First-principles data

rhombohedral Ga₂PdSr in No. 166 by r²SCAN (remark: doubtful: it includes the strain energy of another functional's geometry) -> formation energy -0.6 eV atom⁻¹
cubic CdCl₆Cs₂Sr in No. 225, neutral strontium vacancy, supercell size: 40 atoms, reference: pure elements by BLYP (remark: doubtful: it includes the strain energy of another functional's geometry) -> defect formation enthalpy ΔHf 9.2 eV
Mg4IrPtSn2 in P-6m2, Mn substituting for Ir, 1 in 4 by HSE (remark: doubtful) -> M_tot per cell 3.512 Bohr magnetons
tetragonal Ca₄Cu in No. 114, copper-site zinc, with 25% zinc by SCAN+rVV10 -> D(E) averaged from about 0.4 eV below to about 0.4 eV above EF 0.885 states/eV per atom